Computed values

formula  symmetry  functional  remark  net spin moment [μB per atom]
ordered MnSb0.5As0.5  No. 164  DFT (r2SCAN)  -  1.86
nickel cadmium silicide Ni4CdSi  No. 123  DFT (r2SCAN)  -  0.00
TlBCl4  P-1  r2SCAN+rVV10  -  0.00
Fe5CoP2  C2  DFT (r2SCAN)  -  1.61
NiSnAs2O6  No. 146  r2SCAN+rVV10  -  0.00
sodium nickel oxide NaNi3O6  No. 162  DFT (r2SCAN)  the magnetic order is undecided  0.10
LuY2P3  P-3m1  DFT (r2SCAN)  -  0.00
potassium copper sulfide KCu3S2  No. 164  HSEsol  -  0.00
LaMgCu2  P63/mmc  DFT (PBE)  -  0.00
Ni2(BO3)(BrO3)  No. 146  r2SCAN+U  -  0.00
cotunnite-type stannous chloride  -  optB86b-vdW  -  0.00
HfNiGe  Pnma  DFT (r2SCAN)  -  0.00
calcium palladium hydride CaPdH2  No. 51  DFT (r2SCAN)  -  0.00
BaGe3P2S4  No. 1  r2SCAN+rVV10  -  0.00
lithium vanadium nitride LiVN2  No. 33  DFT (r2SCAN)  -  0.00
Ra2GdWO6  Fm-3m  r2SCAN+U  the magnetic order is undecided  0.00
CsBaPtAu intermetallic  No. 216  r2SCANh  -  0.00
potassium molybdenum fluoride KMoF4  No. 15  hybrid DFT (HSE06)  -  0.00
francium scandium bromide Fr2ScBr5  No. 123  r2SCAN+rVV10  -  0.00
Hf5Pt3 intermetallic  No. 193  DFT (r2SCAN)  -  0.00
Y2ScB4N  No. 166  DFT (PBE)  -  0.00
Nb5Si3  I4/mcm  DFT (PBE)  -  0.00
PbF2 (lead fluoride)  No. 189  hybrid DFT (HSE06)  -  0.00
zirconium aluminum nitride Zr3AlN  No. 63  DFT (r2SCAN)  -  0.00